At the GW (G0W0 from PBE) level, HfZr2TiO8 in Pm (+2% biaxial strain in the (001) plane) shows a computed band gap of 5.5 eV.